Calculated properties

r2SCAN+rVV10 with HSE06 band edges gives orthorhombic Si2N2O(110) with a hexagonal AlN(11-20) overlayer a valence-band offset (AlN minus Si2N2O) of 0.710 eV and a conduction-band offset (AlN minus Si2N2O) of -0.296 eV. DFT (r2SCAN) gives Ta2Nb10SnC4P7 (P-6m2) a cell volume per atom of 14.8 A^3/atom.